At the DFT-r2SCAN level, a Pt_i center in rhombohedral aluminium fluoride (remark: the guest may have taken a host atom's site; this charge state isn't settled) shows a minimum Pt–F interatomic distance in charge state +4 of 1.92 Å and a minimum Pt–F interatomic distance in charge state +3 of 1.95 Å.
According to DFT-r2SCAN, a Pt_Mg center in sellaite (magnesium fluoride) (remark: this charge state isn't settled) has a minimum Pt–F interatomic distance in charge state +1 of 1.99 Å, a Pt off-site displacement, q = +1 of 0.00 Å, a minimum Pt–F interatomic distance in charge state 0 of 2.16 Å, a Pt off-site displacement, q = 0 of 0.00 Å, a minimum Pt–F interatomic distance in charge state -1 of 2.14 Å and a Pt off-site displacement, q = -1 of 0.00 Å.